Calculated properties

When a Si dangling bond (backed by three Si) with added NH2 near the interface of Al2O3 on Si(001) (0.9 Å into the Si from interface 1, the upper (001) face of Si against Al2O3) is calculated with HISS (remark: one site in one model; the site was built around H, so may be tight; a lower structure may be missing; the passivant also bonds to other atoms; its depth differs with its charge; not checked against measurements), the free-radical NH2 binding energy (positive for binding), total charge 0 unchanged is 3.80 eV, the binding energy relative to the gas-phase NH2 radical (positive when bound), Fermi energy at the VBM of Si is 3.62 eV, the E_bind (gas-phase NH2 radical reference, >0 = bound), EF at midgap of Si is 3.80 eV and the binding energy relative to an isolated NH2 radical (positive if bound), EF at the Si conduction-band minimum is 3.26 eV.